{"compound": "amorphous HfO2 with 6.7×10¹⁴ OH/cm²", "system": "reaction O-H* + HfCp2Me2 → O-Hf(C5H5)2Me* + CH4 (HfCp2Me2 = bis(cyclopentadienyl)dimethylhafnium) at a full inhibitor layer of aniline (bound by aniline + OH* → C6H6N* + H2O; 4.2 per nm²), less one molecule per cell,, surface cell area 1.19 nm², p = 10 Pa", "method": "transition-state theory on optB88-vdW//r2SCAN+rVV10", "remark": "not checked against measurements; one patch of a glass that a learned potential made; with estimated vibrations", "common logarithm of the forward reaction rate coefficient (per second, from the adsorbed state) at 250 °C": -6.8}
{"compound": "bare W(110) slab", "system": "reaction [CH2O]* + Hf(NEtMe)4 → NEtMe* + [CH2O]Hf(NEtMe)3* (Hf(NEtMe)4 = tetrakis(ethylmethylamido)hafnium) at a full inhibitor layer of trimethoxy(propyl)silane (bound by Si(nPr)(OMe)3 → SiC5H13O2* + CH2O* + ½ H2; 2.0 per nm²), surface cell area 1.48 nm², p = 10 Pa", "method": "transition-state theory on optB88-vdW//r2SCAN+rVV10", "remark": "not checked against measurements; other bonds change too; with estimated vibrations", "common logarithm of the forward reaction rate coefficient (per second, from the adsorbed state) at 250 °C": -11.5}
{"compound": "amorphous SiO2 with 4.1×10¹⁴ OH/cm²", "system": "reaction [C5H13O2Si]* + Ru(tmm)(CO)3 → [C5H13O2Si]Ru(tmm)(CO)2* + CO (Ru(tmm)(CO)3 = tricarbonyl(trimethylenemethane)ruthenium) at a full inhibitor layer of trimethoxy(propyl)silane (bound by Si(nPr)(OMe)3 + H* → SiC5H13O2* + CH4O; 2.8 per nm²), less one molecule per cell,, surface cell area 1.45 nm², p = 10 Pa", "method": "transition-state theory on ωB97M-V//r2SCAN+rVV10", "remark": "not checked against measurements; an unconfirmed saddle; one patch of a glass that a learned potential made; the slab has a lower form; with estimated vibrations", "common logarithm of the forward reaction rate coefficient (per second, from the adsorbed state) at 250 °C": -6.8}
{"compound": "bare TiN(100)", "system": "reaction Ru(tmm)(CO)3 → Ru(tmm)(CO)2* + CO* (Ru(tmm)(CO)3 = tricarbonyl(trimethylenemethane)ruthenium) at a full inhibitor layer of benzenethiol (bound by PhSH → C6H5S* + ½ H2; 2.8 per nm²), 1.78 nm² cell, gas at 10 Pa", "method": "transition-state theory on optB88-vdW//r2SCAN+rVV10", "remark": "not checked against measurements; a higher saddle may lie on the way; from a constrained structure, not a true saddle; its electronic state is in doubt; other bonds change too; with estimated vibrations", "common logarithm of the forward reaction rate coefficient (per second, from the adsorbed state) at 250 °C": 0.4}
{"compound": "amorphous Si3N4 with 4.3×10¹⁴ cm⁻² NH2 and 4.3×10¹⁴ cm⁻² NH", "system": "reaction N-[C2H6ClSi]* + MoCl5 → N-MoCl4* + [C2H6ClSi]Cl at a full inhibitor layer of dichlorodimethylsilane (bound by SiMe2Cl2 + H* → SiC2H6Cl* + HCl; 2.6 per nm²), less one molecule per cell,, surface cell area 1.16 nm², p = 10 Pa", "method": "transition-state theory on HSE06-D3(BJ)//r2SCAN+rVV10", "remark": "not checked against measurements; a structure isn't fully relaxed; from a constrained structure, not a true saddle; its edge-sharing tetrahedra may be unusually reactive; one patch of a glass that a learned potential made; the slab has a lower form; with estimated vibrations", "common logarithm of the forward reaction rate coefficient (per second, from the adsorbed state) at 400 °C": -21.3}
{"compound": "bare Ru(0001)", "system": "reaction Ru(tmm)(CO)3 → Ru(tmm)(CO)2* + CO* (Ru(tmm)(CO)3 = tricarbonyl(trimethylenemethane)ruthenium) at a full inhibitor layer of isopropanol (bound by iPrOH → C3H7O* + ½ H2; 3.8 per nm²), 1.57 nm² cell, gas at 10 Pa", "method": "transition-state theory on optB88-vdW//r2SCAN+rVV10", "remark": "not checked against measurements; from a constrained structure, not a true saddle; the inhibitors move aside, over an unknown barrier; the rate leaves out the wait in a deeper state, so may be far too fast; the top may be a constrained point on the way into the layer; with estimated vibrations", "common logarithm of the forward reaction rate coefficient (per second, from the adsorbed state) at 250 °C": -0.4}
{"compound": "Mo native oxide, modeled as a-MoO3 with 4.1 OH/nm²", "system": "reaction O-H* + HfCp2Me2 → O-Hf(C5H5)2Me* + CH4 (HfCp2Me2 = bis(cyclopentadienyl)dimethylhafnium), surface cell area 1.46 nm², p = 10 Pa", "method": "transition-state theory on rev-vdW-DF2//r2SCAN+rVV10", "remark": "this method missed its lab check on sticking probabilities; an upper limit; from a constrained structure, not a true saddle; one patch of a glass that a learned potential made; with estimated vibrations", "common logarithm of the forward reaction rate coefficient (per second, from the adsorbed state) at 250 °C": 5.5}
{"compound": "bare Pt(111) slab", "system": "reaction BuPO3H2 → C4H10O3P* + H* (by C-H scission; BuPO3H2 = butylphosphonic acid), surface cell area 1.07 nm², p = 10 Pa", "method": "transition-state theory on optB88-vdW//r2SCAN+rVV10", "remark": "r2SCAN+rVV10 missed its lab check on sticking probabilities; its electronic state is in doubt; with estimated vibrations", "common logarithm of the forward reaction rate coefficient (per second, from the adsorbed state) at 250 °C": 2.9}
{"compound": "bare Mo(110)", "system": "reaction [C2H5O]* + MoO2Cl2 → Cl* + [C2H5O]MoO2Cl* at a full inhibitor layer of ethanol (bound by EtOH → C2H5O* + ½ H2; 5.9 per nm²), 1.54 nm² cell, gas at 10 Pa", "method": "transition-state theory on rev-vdW-DF2//r2SCAN+rVV10", "remark": "not checked against measurements; from a constrained structure, not a true saddle; the adsorbed precursor is ionized, so this holds only at about one per cell; the top may be a constrained point on the way into the layer; with estimated vibrations", "common logarithm of the forward reaction rate coefficient (per second, from the adsorbed state) at 400 °C": 7.2}
{"compound": "bare Cu(111) slab", "system": "reaction [C4H9S]* + HfCp(NMe2)3 → NMe2* + [C4H9S]Hf(C5H5)(NMe2)2 (HfCp(NMe2)3 = (cyclopentadienyl)tris(dimethylamido)hafnium) at a full inhibitor layer of butanethiol (bound by BuSH → C4H9S* + ½ H2; 6.1 per nm²), less one molecule per cell,, surface cell area 1.48 nm², p = 10 Pa", "method": "transition-state theory on rev-vdW-DF2//r2SCAN+rVV10", "remark": "not checked against measurements; a surface atom is drawn up, over an unknown barrier; an inhibitor lifts off the surface, over an unknown barrier; from a constrained structure, not a true saddle; with estimated vibrations", "common logarithm of the forward reaction rate coefficient (per second, from the adsorbed state) at 250 °C": -17.7}
{"compound": "OH-covered wurtzite CoO(0001) (5.7 bridging OH/nm²) as a model for the native oxide on Co", "system": "reaction H2 → H* + H*, surface cell area 1.40 nm², p = 10 Pa", "method": "transition-state theory on optB88-vdW//r2SCAN+rVV10", "remark": "r2SCAN+rVV10 missed its lab check on barriers; this method nearly closes the oxide's gap; with estimated vibrations", "common logarithm of the forward reaction rate coefficient (per second, from the adsorbed state) at 250 °C": 7.9}
{"compound": "amorphous Al2O3 with 7.2×10¹⁴ OH/cm²", "system": "reaction MoCl5 → MoCl4* + Cl* at a full inhibitor layer of hexanethiol (bound by HexSH + OH* → C6H13S* + H2O; 4.5 per nm²), less one molecule per cell,, surface cell area 1.11 nm², p = 10 Pa", "method": "transition-state theory on HSE06-D3(BJ)//r2SCAN+rVV10", "remark": "not checked against measurements; one patch of a glass that a learned potential made; the slab has a lower form; the top may be a constrained point on the way into the layer; with estimated vibrations", "common logarithm of the forward reaction rate coefficient (per second, from the adsorbed state) at 400 °C": 4.8}
{"compound": "hydroxylated monoclinic ZrO2(-111) with 4.5 bridging OH nm⁻²", "system": "reaction [C4H8O]H* + Hf(NMe2)4 → [C4H8O]Hf(NMe2)3* + HNMe2 (Hf(NMe2)4 = tetrakis(dimethylamido)hafnium) at a full inhibitor layer of butanal (bound by butanal + H* → C4H9O*; 3.0 per nm²), less one molecule per cell,, surface cell area 1.33 nm², p = 10 Pa", "method": "transition-state theory on optB88-vdW//r2SCAN+rVV10", "remark": "not checked against measurements; an unconfirmed saddle; with estimated vibrations", "common logarithm of the forward reaction rate coefficient (per second, from the adsorbed state) at 250 °C": 3.6}